Y-substituted m-phase ZrO2 (P21/c) with an Y cation fraction of 6.25% and a compensating O-vacancy fraction of 1.56%, film constrained in plane to the (001) net of the polar phase, biaxially strained by -3%, own lowest-energy orientation, alloy modeled by one Zr30Y2O63 SQS / r²SCAN+rVV10 / effective coordination number of Y: 6.6 / mean bond length of Y: 2.243 Å / effective coordination number of Zr: 6.4 / mean bond length of Zr: 2.109 Å / effective coordination number of O: 3.3 / mean bond length of O: 2.116 Å
Y- and Ta-codoped o-HfO2 (Pca2₁), Y at 12.5% and Ta at 12.5% of the cation sublattice, σ = 0, single SQS configuration, Hf24Y4Ta4O64 / r²SCAN+rVV10 / effective coordination number of Y: 6.7 / mean bond length of Y: 2.254 Å / effective coordination number of Hf: 6.7 / mean bond length of Hf: 2.133 Å / effective coordination number of Ta: 6.5 / mean bond length of Ta: 2.040 Å
t-Hf0.5Zr0.5O2:Y (P42/nmc) with 6.25% Y on the cation sublattice and 1.56% charge-compensating V_O on the O sublattice, film constrained in plane to the (001) net of the polar phase, biaxially strained by +3%, own lowest-energy orientation, alloy modeled by one Hf15Zr15Y2O63 SQS / r²SCAN+rVV10 (remark: the tetragonal cell is distorted, and is tetragonal only on average) / effective coordination number of Y: 7.3 / mean bond length of Y: 2.341 Å / effective coordination number of Hf: 6.1 / mean bond length of Hf: 2.119 Å / effective coordination number of Zr: 5.9 / mean bond length of Zr: 2.123 Å
Y-doped m-HfO2 (P21/c, 6.25% cation substitution, 1.56% of O sites vacant for charge compensation, dopants filling successive cation planes normal to the polar-phase c axis), Hf30Y2O63 supercell, zero stress / r²SCAN+rVV10 / effective coordination number of Y: 5.9 / mean bond length of Y: 2.208 Å / effective coordination number of Hf: 6.7 / mean bond length of Hf: 2.127 Å / effective coordination number of O: 3.4 / mean bond length of O: 2.132 Å
tetragonal P42/nmc phase of ZrO2 with 12.5% of its cations replaced by Y, one adjacent cation plane after another along the c axis of the polar phase, and 3.12% of its O atoms removed for charge neutrality, Zr28Y4O62 supercell, zero stress / r²SCAN+rVV10 (remark: the tetragonal cell is distorted, and is tetragonal only on average; the atoms moved further after the cell was relaxed, which leaves some stress) / effective coordination number of Y: 7.3 / mean bond length of Y: 2.316 Å / effective coordination number of Zr: 6.8 / mean bond length of Zr: 2.155 Å / effective coordination number of O: 3.5 / mean bond length of O: 2.171 Å
t-phase (P42/nmc) HfO2 with Y and Si dopants on 12.5% and 6.25% of the cation sites and compensating vacancies on 3.12% of the O sublattice, σ = 0, single SQS configuration, Hf26Y4Si2O62 / r²SCAN+rVV10 / effective coordination number of Y: 7.4 / mean bond length of Y: 2.303 Å / effective coordination number of Hf: 6.6 / mean bond length of Hf: 2.133 Å / effective coordination number of Si: 4.0 / mean bond length of Si: 1.646 Å
Y- and Ta-codoped o-ZrO2 (Pca2₁), Y at 6.25% and Ta at 6.25% of the cation sublattice, σ = 0, single SQS configuration, Zr28Y2Ta2O64 / r²SCAN+rVV10 / effective coordination number of Y: 6.8 / mean bond length of Y: 2.262 Å / effective coordination number of Zr: 6.7 / mean bond length of Zr: 2.146 Å / effective coordination number of Ta: 6.5 / mean bond length of Ta: 2.045 Å
tetragonal (P42/nmc) ZrO2 with Y on 6.25% of the cation sites, Ga on 6.25% of the cation sites and compensating vacancies on 3.12% of the O sites, stress-free, one quasi-random Zr28Y2Ga2O62 cell / r²SCAN+rVV10 / effective coordination number of Y: 7.8 / mean bond length of Y: 2.324 Å / effective coordination number of Zr: 6.6 / mean bond length of Zr: 2.149 Å / effective coordination number of Ga: 4.1 / mean bond length of Ga: 1.894 Å
monoclinic (P21/c) HfO2 with Y on 3.12% of the cation sites and Nb on 3.12% of the cation sites, stress-free, one quasi-random Hf30YNbO64 cell / r²SCAN+rVV10 / effective coordination number of Y: 6.8 / mean bond length of Y: 2.246 Å / effective coordination number of Hf: 6.7 / mean bond length of Hf: 2.126 Å / effective coordination number of Nb: 6.4 / mean bond length of Nb: 2.043 Å
monoclinic (P21/c) Hf0.5Zr0.5O2 with Y on 6.25% of the cation sites and Ta on 6.25% of the cation sites, stress-free, one quasi-random Hf14Zr14Y2Ta2O64 cell / r²SCAN+rVV10 / effective coordination number of Y: 6.7 / mean bond length of Y: 2.249 Å / effective coordination number of Hf: 6.7 / mean bond length of Hf: 2.128 Å / effective coordination number of Zr: 6.7 / mean bond length of Zr: 2.141 Å
t-Hf0.5Zr0.5O2:Y (P42/nmc) with 6.25% Y on the cation sublattice and 1.56% charge-compensating V_O on the O sublattice, σ = 0, single SQS configuration, Hf15Zr15Y2O63 / r²SCAN+rVV10 / effective coordination number of Y: 7.7 / mean bond length of Y: 2.313 Å / effective coordination number of Hf: 6.6 / mean bond length of Hf: 2.138 Å / effective coordination number of Zr: 6.9 / mean bond length of Zr: 2.162 Å
tetragonal (P42/nmc) ZrO2 with Y on 6.25% of the cation sites and Nb on 6.25% of the cation sites, clamped to the polar phase's (001) plane at 0% biaxial strain, in its own lowest orientation, one quasi-random Zr28Y2Nb2O64 cell / r²SCAN+rVV10 / effective coordination number of Y: 7.6 / mean bond length of Y: 2.306 Å / effective coordination number of Zr: 6.4 / mean bond length of Zr: 2.146 Å / effective coordination number of Nb: 4.4 / mean bond length of Nb: 1.926 Å
(Y, Ge)-codoped Hf0.5Zr0.5O2 in the antipolar Pbca structure (6.25% and 3.12% cation substitution, respectively, with compensating vacancies at 1.56% of O sites), σ = 0, single SQS configuration, Zr15Hf14Y2GeO63 / r²SCAN+rVV10 / effective coordination number of Y: 6.8 / mean bond length of Y: 2.268 Å / effective coordination number of Hf: 6.6 / mean bond length of Hf: 2.126 Å / effective coordination number of Zr: 6.7 / mean bond length of Zr: 2.144 Å
Y-substituted m-phase Hf0.5Zr0.5O2 (P21/c) with an Y cation fraction of 12.5% and a compensating O-vacancy fraction of 3.12%, film constrained in plane to the (001) net of the polar phase, biaxially strained by -2%, own lowest-energy orientation, alloy modeled by one Hf14Zr14Y4O62 SQS / r²SCAN+rVV10 / effective coordination number of Y: 6.6 / mean bond length of Y: 2.259 Å / effective coordination number of Hf: 6.4 / mean bond length of Hf: 2.100 Å / effective coordination number of Zr: 6.5 / mean bond length of Zr: 2.117 Å